First-principles data

| formula | space group | case | method | remark | result |
|---|---|---|---|---|---|
| Ba2IrO4 | I4/mmm, no. 139 | - | r²SCAN | - | density of states within about 0.2 eV of the Fermi level 0.519 states/eV per atom |
| Pd2Pt4Ge3 | Amm2 | -1% uniaxial strain along [010] | PET-OMat-S (machine-learned potential) | - | volume 15.7 Å³ per atom |
| Zn4Cu3 | I4/mmm | +3% uniaxial strain along [110] | r²SCAN | - | density of states within about 0.2 eV of the Fermi level 0.219 states/eV per atom; uniaxial stress, positive in tension 4.357 GPa |
| SnPb5O8 | P-1, no. 2 | - | r2SCAN+rVV10 | - | median energy of the optical transitions 5.617 eV |
| PbHgZnTe3 | I4mm, no. 107 | under 4 GPa | r²SCAN | - | density of states within about 0.2 eV of the Fermi level 0.421 states/eV per atom |
| Cu2CdSnSeTe3 | P1, no. 1 | - | optB88-vdW | doubtful: it includes the strain energy of another functional's geometry | energy relative to the Cm order 1.499 meV/atom |
| Sc2YAlN4 | Cm, no. 8 | - | PBEsol | - | volume 11.4 Å³ per atom |
| ZnZrN2 | I41/amd, no. 141 | - | PET-MAD-S 1.6 (machine-learned potential) | - | volume 11.7 Å³ per atom |
| tetragonal silicon disulfide | I-42d, no. 122 | applied [110]–[001] shear of +3.6% | r²SCAN | - | calculated band gap 3.53 eV |
| TiBi | P213, no. 198 | - | r²SCAN | - | density of states within about 0.2 eV of the Fermi level 0.589 states/eV per atom; shear modulus (Hill average) 39.96 GPa; Young's modulus (Hill average) 105.1 GPa; elastic constant C11 168.6 GPa; elastic constant C12 57.77 GPa; elastic constant C44 32.03 GPa |
| Hf4SnBN4 | I4/m | - | PBEsol | - | volume 12.2 Å³ per atom |
| Pb3SSeTe | Imm2, no. 44 | - | HSE06 | doubtful: it includes the strain energy of another functional's geometry | formation energy -0.51 eV per atom |
| V2AlO6 | C2/m, no. 12 | in the V2InO6 lattice | optPBE-vdW | - | density of states within about 0.2 eV of the Fermi level 0.347 states/eV per atom; spin polarisation near the Fermi level 98.38 %; largest spin moment on one atom 0.509 μB |
| yttrium orthoaluminate (YAlO3) | Pnma, no. 62 | biaxially strained by +3% in the (100) plane | r²SCAN | - | longest distance from O to its first shell of neighbours 1.956 Å; strain normal to the (100) plane -2.297 % |
| VSn2PtS8 | P2/m, no. 10 | - | rev-vdW-DF2 | - | volume 20.5 Å³ per atom |
| SrMnBi2 | I-4m2, no. 119 | under 1.5 GPa | PBEsol+DMFT | - | largest lasting moment of a d shell in the paramagnet 4.629 μB; largest instantaneous moment of a d shell 4.673 μB |